Calculated properties

At the r2SCAN+rVV10 level, NbSi2 [P3112] shows an average DOS within approximately ±0.4 eV of the Fermi level of 0.301 states/eV per atom.

According to DFT-LDA, Sc2GeTe [R3m] has a theoretical energy gap of 0.00 eV.

According to HSE06 hybrid DFT, a Ga_{Ge} center (site 2 of 3) in Y2Pt3NiGe4 [C222] (1 in 12) has a substitutional energy of -0.55 eV.

At the HSE06 hybrid DFT level, an Al_{Si} center (10-fold site) in Y5Si3 [Fmmm] (1 in 12) shows an average DOS within approximately ±0.4 eV of the Fermi level of 0.760 states/eV per atom.

According to r2SCAN meta-GGA, the (010) facet of IrGeP [Pmn21] (10.8 Å film) has an average nearest-neighbor distance of 2.326 Å, a distance between the top and bottom atomic planes of the slab of 9.772 Å and a minimum interatomic distance of 2.246 Å.

According to r2SCAN+D3(BJ), K2CdSnS4 [I-42m] has a theoretical energy gap of 2.76 eV. Experimentally, K2CdSnS4 (monoclinic) has a band gap of 2.2 eV.

According to GGA-PBEsol, Sr6HfO8 [Fm-3m] has a formation energy of -3.00 eV per atom.

According to HSE06 hybrid DFT, ordered Ta0.25Nb0.75Ru [P4/mmm] (remark: doubtful: it includes the strain energy of another functional's geometry) has a formation energy of -0.39 eV per atom.

At the PET-MAD-S 1.6 (machine-learned potential) level, MgIrZn2 [I-4m2] shows a formation energy of -0.32 eV per atom.

At the r2SCAN meta-GGA level, a neutral Ta interstitial in RbTaP2O8 [C2/m] (36-atom cell) (remark: doubtful) shows a largest atomic spin magnetic moment of 0.453 μB.

According to AM05, FePd3 [C2/m] has an average DOS within approximately ±0.4 eV of the Fermi level of 0.895 states/eV per atom, a spin polarization ratio near the Fermi energy of -38.40 % and a largest atomic spin magnetic moment of 3.327 μB. Experimentally, FePd3 (ordered, Pm-3m) has an ordered moment of 3.1 μB (for Fe).

At the OFR2 level, a Zr_{Ti} center in Ti2MoSb [P4/mmm] (1 in 16) shows an average DOS within approximately ±0.4 eV of the Fermi level of 0.688 states/eV per atom.

At the GGA-PBEsol level, La substituting for Y in MgYCu2 [Fm-3m] (1 in 8) shows a substitutional energy of 0.31 eV.

According to GGA-PBEsol, an Ag_{Au} center in PtAuGa2 [P-3m1] (1 in 9) has an average DOS within approximately ±0.4 eV of the Fermi level of 0.358 states/eV per atom.

According to r2SCAN meta-GGA, Co7Pt [Immm] has an average DOS within approximately ±0.4 eV of the Fermi level of 0.849 states/eV per atom, a spin polarization ratio near the Fermi energy of -70.61 % and a largest atomic spin magnetic moment of 2.014 μB.

At the B3PW91 level, MnPt2O6 [P-31m] shows a net magnetic moment μ of 0.33 μ_B/atom.

At the r2SCAN meta-GGA level, a neutral Se_{Te} center in Cu2HgSnSe2Te2 [Fmm2] (32-atom cell, from the pure elements) shows a defect formation energy of -0.29 eV.

According to DFT-LDA, the (100) surface of SrRuRhP2 [I-4m2] (3.9 Å film) (remark: doubtful) has an average DOS within approximately ±0.2 eV of the Fermi level of 0.669 states/eV per atom.

According to r2SCAN meta-GGA, a neutral Va_{Ir} center in SrIrCuO5 [C2/c] (32-atom cell) (remark: doubtful: the cell, or its vacuum, may be too small for this result) has an average DOS within approximately ±0.4 eV of the Fermi level of 0.393 states/eV per atom, a spin polarization ratio near the Fermi energy of -29.23 %, a net magnetic moment of the simulation cell (spin only) of 1.058 μB and a largest atomic spin magnetic moment of 0.916 μB.

At the MACE-MPA-0 (machine-learned potential) level, the (11-20) surface of PdNiAuIn2 [P3m1] (8.8 Å film) shows a specific surface energy of 0.77 J m⁻².

According to r2SCAN-L, the (110) surface of InSnI3 [C2/m] (8.6 Å film) has a VBM depth below vacuum of 5.68 eV.

At the GAM level, Sb substituting for Ca in a sheet of CaFAt (1 in 8) (remark: doubtful) shows a VBM depth below vacuum of 4.50 eV.

According to WC, a neutral Va_{P} center (site 6 of 6) in In3GaAl2P6 [Cm] (36-atom cell, from the pure elements) (remark: doubtful: it includes the strain energy of another functional's geometry) has a defect formation energy of 2.84 eV.

According to MACE-MPA-0 (machine-learned potential), a neutral S_{i} center in MgZn2S3 [I-4m2] (30-atom cell, from the pure elements) has a defect formation energy of 1.38 eV.